## silyl-transfer reaction ZrF<sub>4</sub> + SiH<sub>2</sub>Cl<sub>2</sub> → Zr(SiHCl<sub>2</sub>)F<sub>3</sub> + HF in the gas phase
ωB97M-V//ωB97X-D3(BJ) results
Eckart tunnelling correction κ for the highest-energy TS at 100 °C: 1
Eckart tunnelling correction κ for the highest-energy TS at 200 °C: 1
Eckart tunnelling correction κ for the highest-energy TS at 300 °C: 1
Eckart tunnelling correction κ for the highest-energy TS at 400 °C: 1

## HfO<sub>2</sub> on SiO<sub>2</sub>/Si(001), Si atom (bonded to 2 O at 1.63 to 1.64 Å and 2 Si at 2.37 to 2.44 Å; 4.6 Å from the defect's centre; 0.2 Å into the Si from the Si/SiO2 interface at the channel's upper face) at interstitial H (charge +1; 0.9 Å into the Si from the Si/SiO2 interface at the channel's upper face) in a stack
r²SCAN ΔSCF on HSE06 geometries results
remark: atoms' shifts narrowly missed their lab check; one small model of the interface; the frozen core made Si's shifts 12% too large in test molecules
E<sub>B</sub>(Si 2p, with defect) − E<sub>B</sub>(Si 2p, same atom without defect): 0.26 eV

## cubic GaAs (space group F-43m), O interstitial at the Ga core of the vacancy-type Frank partial, Burgers vector 1/3⟨111⟩, line along ⟨110⟩, fault plane (111), lowest core structure found, one defect per 16.0 Å of line
r2SCAN results
shortest bond length of O at the dislocation core in the 0 charge state: 1.83 angstrom
net atomic charge of O at the dislocation core from Löwdin population analysis, charge state 0: -0.70 e
lowest-energy site to core center distance (q = 0): 1.7 angstrom
excess Voronoi volume, in the undecorated dislocation core, of the lowest-energy site for defect charge 0: 3.1 %

## the reaction (CH3)2NNH2* → N(CH3)2* + NH2* on Ru(0001) precovered with 1.3 hfac per nm², 1.59 nm² cell, hfac: hexafluoroacetylacetonate
harmonic transition-state theory on RPBE//rev-vdW-DF2 results
remark: may be too fast, as any rise to the separated fragments isn't counted
decadic logarithm of the forward rate coefficient in s⁻¹ at 200 °C: 8.7
decadic logarithm of the forward rate coefficient in s⁻¹ at 300 °C: 9.5
decadic logarithm of the forward rate coefficient in s⁻¹ at 400 °C: 10.2